1. ordered Rb1.5K0.5CuP (Pm), Sr_{K} center, substituted fraction x = 1/6: r2SCAN calculated largest energy gap near the Fermi level 1.207 eV, calculated gap between the highest occupied and lowest unoccupied levels 0.000 eV